Crystal; Space group; System; Method; Result
Y3AgN; Cmcm; -; r2SCAN; computed band gap 0.00 eV
stannite Cu2CdSiTe4; I-42m; -; the study of doping limits (r2SCAN, against HSE06's band edges); "n-type doping limit below the conduction-band bottom 0.70 eV; p-type doping limit above the valence-band top -0.05 eV; lower doping limit -0.05 eV"
AcMg9Ag2; I41/amd; -; r2SCAN; "density 3.95 g/cm³; energy above competing phases -11 meV/atom; cohesive energy 2.21 eV/atom; states at Fermi level 0.39 per eV per atom"
AuV2S4; Cm; -; r2SCAN+rVV10; magnetic moment 0.00 μB per atom
BaAg4; C2/m; (100) surface; r2SCAN; work function 3.33 eV
Hf15ReO32(001) slab; Cm; -; r2SCAN; surface energy 1.20 J/m²
inverse spinel zinc orthostannate; P4122; -; HSE06; computed band gap 3.28 eV
MgHg2CdSe4; I-42m; Ni_i defect; r2SCAN+rVV10, against HSE06's band edges; defect's deepest level, from the nearer band edge 0.38 eV